{"compound": "GdCoP2", "space_group": "P4/nmm, #129", "system": "(001) surface plane", "method": "RPBE", "DFT (RPBE) adsorption energy for C* [eV]": 3.74, "ΔE_ads(CH3) at the RPBE level [eV]": 1.39, "difference in adsorption energy (C minus CH3) calculated with the RPBE functional [eV]": 2.36}
{"compound": "Co4Zn5Ge3", "space_group": "P4mm, #99", "system": "(001) surface plane", "method": "RPBE", "remark": "relaxed again to a volume 9% larger than its try's", "DFT (RPBE) adsorption energy for C* [eV]": 3.74, "ΔE_ads(CH3) at the RPBE level [eV]": 0.60, "difference in adsorption energy (C minus CH3) calculated with the RPBE functional [eV]": 3.14}
{"compound": "YRh2Ge2", "space_group": "I4/mmm, #139", "system": "(001) surface plane", "method": "RPBE", "DFT (RPBE) adsorption energy for C* [eV]": 3.09, "ΔE_ads(CH3) at the RPBE level [eV]": 0.63, "difference in adsorption energy (C minus CH3) calculated with the RPBE functional [eV]": 2.45}
{"compound": "ThRhP", "space_group": "I4_1md, #109", "system": "(112) surface plane", "method": "RPBE", "DFT (RPBE) adsorption energy for C* [eV]": 2.50}
{"compound": "LaRhIn2", "space_group": "Cmcm, #63", "system": "(112) surface plane", "method": "RPBE", "DFT (RPBE) adsorption energy for C* [eV]": 3.34, "ΔE_ads(CH3) at the RPBE level [eV]": 0.82, "difference in adsorption energy (C minus CH3) calculated with the RPBE functional [eV]": 2.52}
{"compound": "Pd5P", "space_group": "Cmcm, #63", "system": "(130) surface plane", "method": "RPBE", "DFT (RPBE) adsorption energy for C* [eV]": 2.44}
{"compound": "Ni2B", "space_group": "I4/mcm, #140", "system": "(211) surface plane", "method": "RPBE", "DFT (RPBE) adsorption energy for C* [eV]": 2.30, "DFT (RPBE) adsorption energy for O* [eV]": -0.34, "RPBE adsorption energy of C relative to that of O [eV]": 2.64}
{"compound": "YIrGe2", "space_group": "Immm, #71", "system": "(001) surface plane", "method": "RPBE", "DFT (RPBE) adsorption energy for C* [eV]": 2.24}